Compound & System & Functional & Remark & Change in zero-point vibrational energy (ZPVE) upon sublimation [kJ/mol] \\
\hline
the sublimation Ta2(OiPr)8(OMe)2(s) → Ta2(OiPr)8(OMe)2(g) & molecular crystal, space group P-1, 1 formula unit per primitive cell & rev-vdW-DF2 & this method missed its lab check on differences between like compounds & -1.4 \\
solid Tl(diglyme)(hfac) & molecular crystal, space group Pnma, 4 formula units per primitive cell & rev-vdW-DF2 & this method missed its lab check on differences between like compounds & -2.2 \\
sublimation K4(OSiMe3)4(s) → K4(OSiMe3)4(g) & molecular crystal, space group F-43c, 2 formula units per primitive cell & rev-vdW-DF2 & this method missed its lab check on differences between like compounds & -8.5 \\